DFT results

La3CuGe3 (lanthanum copper germanide) (No. 44)
functional: TASK
calculated band gap Eg: 0.00 eV

CuMgZnAlTe4 (No. 82)
functional: DFT (PBEsol)
bulk elastic modulus: 49 GPa